First-principles data

When Zn2Si2P3As [C2] is calculated with r²SCAN, the cell volume per atom is 19.5 Å³/atom.